First-principles data

compound, symmetry, functional, energy of formation [eV per atom]
ZnRbAs, #194, PET-MAD-S 1.6+D3(BJ) (machine-learned potential), -0.59